Simulation summary

Q: What does HSE06 ΔSCF on r²SCAN geometries give for an O atom (neighbours Ga at 1.89 Å (which has 4 O), Ga at 1.91 Å (5 O), Zn at 2.02 Å (4 O); 2.48 Å from the defect) at interstitial H (charge -1; as H on metal; nearest metals Zn at 1.6 Å, Ga at 1.7 Å, Zn at 3.0 Å, Zn at 3.2 Å and Ga at 3.3 Å) in InGaZnO4 with an amorphous structure (remark: not checked against measurements; a learned potential made the glass; usually not the lowest form at this charge; without the cell's charged background, about 0.2 eV higher per unit of positive charge)?
A: The ΔBE(O 1s) relative to the O mean in the defect-free film is -0.09 eV.